Within SG4, a neutral Mg-on-Y antisite (site 1 of 2) in MgY8S4 (C2/m) (26-atom cell) is found to have a DOS near EF (about ±0.4 eV) of 0.754 states/eV per atom.